DFT results

TiSi<sub>2</sub> (Fddd, orthorhombic), one I atom captured by the Ti monovacancy, 4 Ti and 10 Si around I, with one Si hop giving V_Si + Si_Ti by RPBE on rescaled r2SCAN geometries (remark: not checked against measurements; the small cell strains the interstitial, raising its energy) -> interstitial I–vacancy binding energy without zero-point correction (positive = attractive) 2.47 eV, I–vacancy binding energy (relative to interstitial I, positive for attraction, with r2SCAN ZPE correction) 2.47 eV